Calculated properties

| Crystal | Space group | Case | Functional | Remark | Result | measured |
|---|---|---|---|---|---|---|
| Be4NaO7Ta | P63mc, no. 186 | - | r2SCAN meta-GGA | - | stabilisation energy of the self-trapped hole relative to the delocalised hole 0.72 eV; self-trapped hole (STH) level above Ev 2.09 eV | - |
| KNdS2 | R-3m | - | HSE06 hybrid DFT | 4f levels left out | calculated smallest valence-to-conduction band separation at the same k-point 3.65 eV | - |
| Cd2GeHgS6Sr | Cc, no. 9 | - | HSE06 hybrid DFT | - | heat of formation -0.86 eV per atom | - |
| AlGaSb2 | I-42d, no. 122 | - | DD-r2SCANH with spin-orbit coupling | - | bandgap difference (lowest direct − fundamental, DD-r2SCANH) 0.14 eV | - |
| Al5GaO9 | P3c1, no. 158 | - | r2SCAN meta-GGA | - | G 152 GPa; Young's modulus (Y) 380 GPa | - |
| Hf2LuN5Zr | Cm, no. 8 | - | r2SCAN meta-GGA | - | bulk modulus 148 GPa | - |
| AsBe2Br | Pna21, no. 33 | - | HSE06 hybrid DFT | - | calculated bandgap 3.43 eV | - |
| AlGaRu2 | Fm-3m, no. 225 | - | r2SCAN meta-GGA | - | mean E_vac for a set of vacancies 1.49 eV | - |
| Ge4IrNi3 | P21/m, no. 11 | - | r2SCAN meta-GGA | - | G 74 GPa; Young's modulus (Y) 193 GPa | - |
| AlCuF6 | R-3, no. 148 | gap: HSE06, wavelength: 589, thickness: 500 | r2SCAN+rVV10 with independent particles and HSE06's gap, where absorption reaches 1 per μm | by direct transitions alone, 0.06 eV above the indirect gap | threshold energy hν for an absorption coefficient of 1 per micron 3.93 eV | - |
| AlMn | P-1, no. 2 | elements: metals | r2SCAN meta-GGA | - | energy cost of the most favourable interchange of two atoms of different species 0.14 eV | - |
| Li2Ca2MgSn2Te6 | R3m | - | r2SCAN+rVV10 | - | net magnetization 0.00 μB per atom | - |
| Au4N8Ti11 | R-3m, no. 166 | - | DFT (PBEsol) | - | mass per unit volume 8.88 g/cm³; formation energy with respect to competing phases 33 meV per atom; density of states at the Fermi level 0.51 per eV per atom | - |
| As6In8Te3 | Cm, no. 8 | - | r2SCAN+rVV10 | - | heat of formation -0.37 eV per atom | - |
| BaNi2O6Sr | P-6m2, no. 187 | - | r2SCAN+rVV10 | - | net magnetization 0.00 μB per atom | - |
| La7O8Te2 | I4/mmm, no. 139 | - | r2SCAN+D4 | - | exfoliation energy (E_exf) 46.8 meV Å⁻²; exfoliation energy E_exf (dispersion term omitted) 41.5 meV Å⁻² | - |
| AsGeRh2 | Pmn21, no. 31 | - | r2SCAN meta-GGA | - | bulk modulus 179 GPa | - |
| RuIrP2 | P21/m | - | HSE06 hybrid DFT | - | calculated bandgap 0.00 eV | - |
| CN4Ti8 | P-4m2, no. 115 | - | r2SCAN meta-GGA | - | net magnetization 0.00 μB per atom | - |
| O48Ti21W2 | P2/m, no. 10 | - | r2SCAN+U | - | average volume per atom 10.7 Å3/atom | - |
| CdF2H6N2 | C2/m, no. 12 | - | the RPA on parting layers (on PBEsol's orbitals, with r2SCAN+D4's spacing and relaxation) | - | exfoliation energy in the random phase approximation 53.6 meV Å⁻² | - |
| AlGeAsO6 | Pmn21 | (010) surface | band alignment in G0W0 (on r2SCAN's bands) | - | quasiparticle ionisation energy (IE) from G_0W_0 9.83 eV; G0W0 electron affinity of the most stable surface 5.65 eV | - |
| F4InO2V | P2/c, no. 13 | - | r2SCAN+rVV10 | - | net magnetization 0.00 μB per atom | - |
| CdMgTe2 | P2/m, no. 10 | - | r2SCAN meta-GGA | - | calculated smallest valence-to-conduction band separation at the same k-point 2.00 eV | - |
| Cs3N3OTi2 | Pnma, no. 62 | - | r2SCAN meta-GGA | - | mass per unit volume 4.39 g/cm³; cohesive energy Ec 4.51 eV per atom | - |
| anti-K2NiF4-type OSb2Sr4 | - | interstitial hydrogen | the study of a defect (r2SCAN, against HSE06's band edges) | - | defect formation energy E_f (EF at midgap, most favorable chemical potentials) 1.22 eV | - |
| In5LiRh4 | C2/m, no. 12 | - | r2SCAN+rVV10 | - | bulk modulus 146 GPa | - |
| O6Sc2W | P321, no. 150 | - | r2SCAN meta-GGA | - | average volume per atom 11.7 Å3/atom | - |
| La2Pd6Si | Immm, no. 71 | (011) surface plane | RPBE | on (011), C next to Pd, O to La and Pd | E_ads(dissociated CO2, adjacent fragments, RPBE) 0.64 eV | - |
| NiTe4Zr2 | Pm, no. 6 | no spin | r2SCAN meta-GGA | - | heat of formation -0.93 eV per atom | - |
| Ga2S3 | P42nm | - | HSEsol | - | calculated smallest valence-to-conduction band separation at the same k-point 3.33 eV; mass per unit volume 3.12 g/cm³; formation energy with respect to competing phases 92 meV per atom | Ga2S3 (α, monoclinic, Cc): optical gap = 3.44 eV, density = 3.74 g/cm³ |
| IrNi9Sc2 | P-6m2, no. 187 | - | r2SCAN meta-GGA | - | net magnetization 0.35 μB per atom | - |